DFT results

Within DFT-r2SCAN, Ag2Ba3Pd7 (C2/m) is found to have a density of electronic states g(E) within roughly 0.4 eV on either side of the Fermi level of 0.264 states/eV per atom.
A film, in (001) orientation, of AlPd8 (approx. thickness 8 Å, Si instead of the outermost Al) was studied in DFT-r2SCAN, where its work function Φ equals 4.94 eV.
Sn substituting for As (site 1 of 3) in In2Ga3As3Sb2 (Cm) (1 in 9) was studied in r²SCAN+D3(BJ) (remark: doubtful), where its energy of substitution equals 1.14 eV.
A (001) slab of NiO3Si (C2/c) (film thickness 4.9 Å) was studied in DFT-r2SCAN, where its maximum spin magnetic moment on a single atom equals 1.683 Bohr magnetons.
InMoO4 (P21/c) was studied in HSEsol, where its theoretical bandgap energy equals 0.73 eV.
A platinum dopant on a palladium site in AlAu4Pd (Amm2) (substitution level 1/6) was studied in r²SCAN+rVV10, where its density of electronic states g(E) within roughly 0.4 eV on either side of the Fermi level equals 0.315 states/eV per atom.
AsLaNZn (P63mc) was studied in DFT-PBEsol, where its density of electronic states g(E) within roughly 0.4 eV on either side of the Fermi level equals 0.789 states/eV per atom.
Within r²SCAN+D3(BJ)-ATM, an atomically thin sheet of ordered PtS0.5Se0.75Te0.75 (remark: doubtful) is found to have an ionization potential of 4.46 eV.
A neutral hydrogen interstitial defect in Ba4S2Sb (P21/m) (28-atom supercell) was studied in DFT-HSE06, where its density of electronic states g(E) within roughly 0.4 eV on either side of the Fermi level equals 0.406 states/eV per atom.
A bismuth dopant on a zinc site in As3GeInZn (Cm) (substitution level 1/6) was studied in DFT-r2SCAN, where its a equals 13.66 Å, its cell length b equals 4.194 Å, its lattice parameter c equals 5.849 Å, its ⟨d⟩ from the doped site to its 4 NNs equals 2.827 Å and its change in average atomic volume equals 3.564 %.
A (100) slab of Ag2KSbSe4 (I-42m) (film thickness 14.0 Å) was studied in DFT-HSE06, where its separation of the film's two opposite outermost atomic planes equals 13.74 Å and its shortest interatomic contact equals 2.474 Å.
Within DFT-r2SCAN, a (10-10) slab of CdMgSe3Zn (P63mc) (film thickness 10.8 Å) is found to have an ionization potential of 5.94 eV.